structurally rearranged fluorine-bearing amorphous SiO2 that has adsorbed 5.5 HF molecules per square nanometer, lateral cell area of 1.45 nm² by r²SCAN+rVV10 (remark: a rebuilt layer, which a real surface needn't reach; from a provisional projection; one patch of a glass that a learned potential made) → pre-modification mean ICOHP of the back bonds to O that survive, at surface Si that becomes bonded to 1 added F -9.04 eV, bond-averaged ICOHP for intact back bonds from surface Si with 1 added F to neighboring O, after modification -9.33 eV